Computed values

crystal, space group, case, method, result
Ge1 Si1 Ti1, F222, -, r2SCAN+rVV10, density of states within about 0.2 eV of the Fermi level 0.340 states/eV per atom
Ag2CuSb, Pmm2, -, PBE+SOC, density of states within about 0.2 eV of the Fermi level 0.251 states/eV per atom
Co1 Mo2 Ni1, P2/m, fixed Fe2CoNi cell, WC, density of states within about 0.2 eV of the Fermi level 1.076 states/eV per atom; mean Fermi velocity 3.009 10⁵ m/s
Re1 S3 Se1 W1, -, "two-dimensional (2D) nanosheet, -1.5% in-plane uniaxial strain perpendicular to the shortest lattice vector", DFT-PBE, "density of states within about 0.2 eV of the Fermi level 0.552 states/eV per atom; energy relative to the unstrained cell 1.917 meV/atom; uniaxial stress, positive in tension -1.337 N/m"
Co1 Fe1 Ni1 Pt1, Pmmm, -, PW91, density of states within about 0.2 eV of the Fermi level 0.682 states/eV per atom; mean Fermi velocity 3.667 10⁵ m/s; spin polarisation near the Fermi level -51.17 %; largest spin moment on one atom 2.874 μB
MnP-type CrP, Pnma, -, DFT (LDA), density of states within about 0.2 eV of the Fermi level 0.792 states/eV per atom
Cr2 Cu1 Ga1 Se6, R3, uniaxial strain ∥ [0001]: -0.5%, DFT (LDA), density of states within about 0.2 eV of the Fermi level 0.359 states/eV per atom; spin polarisation near the Fermi level 47.26 %; largest spin moment on one atom 2.300 μB
N2 Ta1 W1, P-6m2, -0.75% (10-10) biaxial strain, DFT-PBE, density of states within about 0.2 eV of the Fermi level 0.403 states/eV per atom; mean Fermi velocity 5.708 10⁵ m/s
Ag2 Cu3 Ni1 Sn2, Pm, -1.2% (001) biaxial strain, DFT-PBE, "density of states within about 0.2 eV of the Fermi level 0.333 states/eV per atom; energy relative to the unstrained cell 1.770 meV/atom; mean in-plane stress, positive in tension -1.412 GPa"
cubic potassium hexabromoosmate, -, -, DFT (LDA), density of states within about 0.2 eV of the Fermi level 0.633 states/eV per atom; spin polarisation near the Fermi level -41.60 %; largest spin moment on one atom 1.182 μB
hcp ruthenium, P63/mmc, +3% (10-10) biaxial strain, DFT-PBE, "density of states within about 0.2 eV of the Fermi level 0.898 states/eV per atom; mean Fermi velocity 6.177 10⁵ m/s; energy relative to the unstrained cell 45.72 meV/atom; mean in-plane stress, positive in tension 17.22 GPa"
Sr2RuNbO6, P4/mmm, -, SCAN, density of states within about 0.2 eV of the Fermi level 0.184 states/eV per atom; largest spin moment on one atom 0.878 μB